Simulation summary

crystal; system; method; remark; number of s electrons gained within the atom's sphere on introducing the defect
low-density amorphous InGaZnO₄ (5.53 g/cm³); "In atom (with a share of the trapped electrons; neighbours O at 2.22, 2.31, 2.36 and 2.43 Å; nearest metal Zn at 2.96 Å; 2.47 Å from the defect) at interstitial H (charge -1; as a hydroxyl; nearest metals Zn at 2.4 Å, In at 2.5 Å, In at 2.5 Å, In at 2.6 Å and Ga at 2.9 Å)"; r2SCAN; "a learned potential made the glass; it may ionize in a larger cell; metals trap two of the electrons, and in HSE06 such forms are almost never as stable as charge +1"; 0.26